First-principles data

CdI2-type MgBr2, +1% isotropic strain within the (0001) plane by PBE+D3 (remark: without LO-TO splitting) => highest zone-center phonon 290 cm-1
HfWTi2O8 (space group Pmm2), +0.75% isotropic strain within the (001) plane by LDA => density of states within about 0.4 eV of the Fermi level 0.143 states/eV per atom
KNbO3 (space group Pm-3m) by GW (G0W0@PBEsol) => calculated smallest direct gap 3.293 eV
Ge2As2Te5 (space group P-3m1) by rSCAN (remark: doubtful: the gap is so narrow that the bands may be inverted) => hole mass (harmonic mean over directions) 0.060 m_e
InGaAl2P4 (space group Pmm2) by PBEsol => formation energy -0.43 eV/atom
ZnSiO3 (space group Imm2), -3% uniaxial strain along [010], other dimensions held by rigid-ion Morse (force field) => energy relative to the unstrained cell 8.228 meV/atom, uniaxial stress, positive in tension -10.04 GPa
Ba4SbNbS8 (space group C2/m) by PBE (remark: doubtful) => density of states within about 0.4 eV of the Fermi level 0.192 states/eV per atom
Mn2SeSO8 (space group Amm2), spins alternating (100) planes by PBE0 => magnetic moment 0.00 μB/atom
ScGe2SbSe5, 2D sheet, -1.5% in-plane biaxial strain by PBEsol => calculated smallest direct gap 0.726 eV
GeSnSSe (space group R3m), +2% biaxial strain in the (0001) plane, other dimensions held by PBEsol => calculated smallest direct gap 0.219 eV
Nb2CO (space group P3m1) by PBEsol => density of states within about 0.2 eV of the Fermi level 0.291 states/eV per atom, mean Fermi velocity 2.779 10⁵ m/s
SrCdAsBr (space group Pmm2) by TASK => hole mass (harmonic mean over directions) 0.763 m_e
TiNiGe2Si2 (space group C2), at 20 gigapascals by PET-OMat-S (machine-learned potential) => volume 12.8 Å³/atom
RuCo3Si4 (space group R3) by r2SCAN => density of states within about 0.2 eV of the Fermi level 0.379 states/eV per atom, spin polarisation near the Fermi level -64.24 %, largest spin moment on one atom 0.412 μB
CaZnCl4, sheet by r2SCAN => ionization potential 8.34 eV
Ti2NbTa2C5 (space group R3m), -3% [0001] uniaxial strain, lateral dimensions fixed by PBEsol => calculated band gap 0.00 eV